Computed values

Formula	Space group	System	Functional	Remark	Result
Ce4S5O3	P-43m	-	r2SCAN meta-GGA	doubtful: the cell and its end members may not have kept one structure	energy of mixing from CeO2 and CeS2 in the Fm-3m structure 390.3 meV/atom
AlPt2Mn (110)	P4/mmm, No. 123	12.1 Å thick layer	r2SCAN meta-GGA	not the ground state	work function 4.72 eV
AgAuSc	P4/mmm, No. 123	-	SevenNet-0 (machine-learned potential)	-	shear modulus (Hill average) 24.96 GPa; Young's modulus (Hill average) 69.19 GPa; elastic constant C11 117.1 GPa; elastic constant C12 87.94 GPa; elastic constant C13 88.94 GPa; elastic constant C33 155.1 GPa
Ge2Sn2Se3Te	Amm2	-	HISS	-	hole mass (harmonic mean over directions) 0.157 m_e
ordered FeAsSb0.25P0.75	Cm, No. 8	-	DFT (PBEsol)	-	energy of mixing from FeAsP and FeAsSb in the P2/m structure -6.006 meV/atom
ZnCsAs (010)	C2/m, No. 12	6.3 Å thick layer	HSE12s	-	computed smallest direct gap 1.271 eV
BaHfS3	Cmcm	-	r2SCAN meta-GGA	-	volume 26.4 Å³ per atom
V5Se4	I4/m, No. 87	-	OFR2	doubtful: it includes the strain energy of another functional's geometry	energy of formation -0.70 eV per atom